{"compound": "ordered Hf0.25Zr0.5Ti0.25Si", "space_group": "Pm, #6", "method": "r2SCAN", "D(E) averaged from about 0.4 eV below to about 0.4 eV above EF [states/eV per atom]": 0.312}
{"compound": "TaWS4", "space_group": "P-6m2, #187", "system": "Cl atom occupying a S lattice site (next to 3 Ta), 6.25% Cl-doped", "method": "LDA", "D(E) averaged from about 0.4 eV below to about 0.4 eV above EF [states/eV per atom]": 0.254}
{"compound": "HfWVIrO8", "space_group": "Pmmm, #47", "method": "PBEsol", "D(E) averaged from about 0.4 eV below to about 0.4 eV above EF [states/eV per atom]": 0.426, "spin polarisation near the Fermi level [%]": 51.89, "largest on-site spin moment [μB]": 1.469, "E_mix (ref. HfWV2O8 and HfWIr2O8, both Pmmm) [meV/atom]": 12.27}
{"compound": "IrNi3GeSi3", "space_group": "Pm, #6", "system": "Ga atom occupying a Si lattice site (next to 2 Ge, 1 Ir and 5 Ni), substituted fraction x = 1/12", "method": "PBEsol", "D(E) averaged from about 0.4 eV below to about 0.4 eV above EF [states/eV per atom]": 0.290}
{"compound": "AlVRe2", "space_group": "F-43m", "method": "PBE", "D(E) averaged from about 0.4 eV below to about 0.4 eV above EF [states/eV per atom]": 0.907, "E_mix (ref. AlRe3 and AlV3, both Fm-3m) [meV/atom]": -88.01}
{"compound": "VWCo2Si2", "space_group": "Pmc21, #26", "system": "Ni atom occupying a Co lattice site (12-fold site), 25% Ni-doped", "method": "PBEsol", "D(E) averaged from about 0.4 eV below to about 0.4 eV above EF [states/eV per atom]": 0.726}
{"compound": "Nb4C3", "space_group": "R-3m, #166", "system": "B atom occupying a C lattice site (site 2 of 2), substituted fraction x = 1/12", "method": "rev-vdW-DF2", "D(E) averaged from about 0.4 eV below to about 0.4 eV above EF [states/eV per atom]": 0.395}
{"compound": "trirubidium arsenide (Rb3As)", "space_group": "P63/mmc, #194", "system": "Si atom occupying an As lattice site, substituted fraction x = 1/6", "method": "PBEsol", "remark": "doubtful", "D(E) averaged from about 0.4 eV below to about 0.4 eV above EF [states/eV per atom]": 0.322}
{"compound": "MgAg", "space_group": "R-3m", "system": "neutral O interstitial, 32-atom cell", "method": "LDA", "D(E) averaged from about 0.4 eV below to about 0.4 eV above EF [states/eV per atom]": 0.300}
{"compound": "ordered W0.5Mo0.5Ru3", "space_group": "Amm2, #38", "system": "biaxially strained by -4.5% in the (11-20) plane", "method": "PBE", "D(E) averaged from about 0.4 eV below to about 0.4 eV above EF [states/eV per atom]": 0.926}
{"compound": "GaB3Sb4", "space_group": "Pmm2", "method": "PBE+D3(BJ)", "D(E) averaged from about 0.4 eV below to about 0.4 eV above EF [states/eV per atom]": 0.044}
{"compound": "Zr6AlSiC4", "space_group": "P-6m2, #187", "method": "PBEsol", "D(E) averaged from about 0.4 eV below to about 0.4 eV above EF [states/eV per atom]": 0.296}
{"compound": "Re3MoO12", "space_group": "P4/mmm", "method": "r²SCAN+rVV10", "D(E) averaged from about 0.4 eV below to about 0.4 eV above EF [states/eV per atom]": 0.203}
{"compound": "Ta2NbN3", "space_group": "P3, #143", "system": "Sb atom occupying a Ta lattice site (site 4 of 4), 8.33% Sb-doped", "method": "PBEsol", "D(E) averaged from about 0.4 eV below to about 0.4 eV above EF [states/eV per atom]": 0.143}
{"compound": "TaC", "space_group": "P63/mmc", "system": "neutral C vacancy, 32-atom cell", "method": "PBE", "D(E) averaged from about 0.4 eV below to about 0.4 eV above EF [states/eV per atom]": 0.386}
{"compound": "La3Si2", "space_group": "P4/mbm", "method": "r2SCAN", "D(E) averaged from about 0.4 eV below to about 0.4 eV above EF [states/eV per atom]": 0.928}
{"compound": "Si2CGe", "space_group": "Pmm2, #25", "method": "LDA", "D(E) averaged from about 0.4 eV below to about 0.4 eV above EF [states/eV per atom]": 0.188}
{"compound": "MgNiH3", "space_group": "Pm-3m, #221", "method": "LDA", "D(E) averaged from about 0.4 eV below to about 0.4 eV above EF [states/eV per atom]": 0.121}
{"compound": "Ru4PdNi3Si4", "space_group": "Pm", "system": "neutral Si vacancy (next to 6 Ni, 1 Pd and 2 Ru), 24-atom cell", "method": "r2SCAN", "D(E) averaged from about 0.4 eV below to about 0.4 eV above EF [states/eV per atom]": 0.810}
{"compound": "FePd", "space_group": "P63/mmc", "system": "neutral Pd vacancy, 36-atom cell", "method": "PBEsol", "D(E) averaged from about 0.4 eV below to about 0.4 eV above EF [states/eV per atom]": 0.928, "spin polarisation near the Fermi level [%]": -60.21, "net spin magnetic moment per cell [μB]": 56.66, "largest on-site spin moment [μB]": 2.880}
{"compound": "CuPt-ordered Ga2AsSb", "space_group": "R3m", "method": "LDA", "remark": "doubtful", "D(E) averaged from about 0.4 eV below to about 0.4 eV above EF [states/eV per atom]": 0.047}
{"compound": "Ta2NbRu9", "space_group": "Cmmm, #65", "method": "TPSS", "D(E) averaged from about 0.4 eV below to about 0.4 eV above EF [states/eV per atom]": 1.106}
{"compound": "PtPdSi2", "space_group": "Pmc21", "system": "neutral Pt vacancy, under -2% of biaxial strain in the (001) plane (on the ordered crystal's own axes), 32-atom cell", "method": "LDA", "D(E) averaged from about 0.4 eV below to about 0.4 eV above EF [states/eV per atom]": 0.247}
{"compound": "MoPt2-type WPt2", "system": "neutral Pt vacancy, 27-atom supercell", "method": "PBE", "D(E) averaged from about 0.4 eV below to about 0.4 eV above EF [states/eV per atom]": 0.552}
{"compound": "Ru3Ir5", "space_group": "Amm2, #38", "method": "PBEsol", "D(E) averaged from about 0.4 eV below to about 0.4 eV above EF [states/eV per atom]": 1.003}
{"compound": "WAs", "space_group": "P63mc, #186", "system": "(10-10) surface plane, thickness t = 10.5 Å", "method": "r²SCAN+rVV10", "D(E) averaged from about 0.4 eV below to about 0.4 eV above EF [states/eV per atom]": 0.440}
{"compound": "Al4Hf2C5", "space_group": "R-3m, #166", "system": "neutral C vacancy (next to 6 Hf), 33-atom supercell", "method": "PBE", "D(E) averaged from about 0.4 eV below to about 0.4 eV above EF [states/eV per atom]": 0.165}
{"compound": "Hf4CN2", "space_group": "Cmme, #67", "system": "neutral N vacancy (site 2 of 2), 28-atom supercell", "method": "PBEsol", "D(E) averaged from about 0.4 eV below to about 0.4 eV above EF [states/eV per atom]": 0.463}
{"compound": "HfTi2N3", "space_group": "I4/mmm, #139", "system": "Nb atom occupying a Hf lattice site, substituted fraction x = 1/5", "method": "PBE", "D(E) averaged from about 0.4 eV below to about 0.4 eV above EF [states/eV per atom]": 0.394}
{"compound": "Ag2Cr3Se5STe", "space_group": "P31m, #157", "method": "r2SCAN", "remark": "doubtful", "D(E) averaged from about 0.4 eV below to about 0.4 eV above EF [states/eV per atom]": 0.431, "spin polarisation near the Fermi level [%]": 63.64}
{"compound": "ordered Co2Hf0.5Zr0.5Si1.5Ge0.5", "space_group": "Amm2, #38", "method": "LDA", "D(E) averaged from about 0.4 eV below to about 0.4 eV above EF [states/eV per atom]": 0.584, "E_mix (ref. Co4HfZrSi4 and Co4HfZrGe4, both Cmmm) [meV/atom]": 1.790}
{"compound": "Hf4CN3", "space_group": "Pm-3m", "system": "neutral C vacancy, 32-atom cell", "method": "r2SCAN", "D(E) averaged from about 0.4 eV below to about 0.4 eV above EF [states/eV per atom]": 0.306}